Calculated properties

BaSeO4 (Pnma), (100) surface, 9.2 Å film; LAK; EA 1.85 eV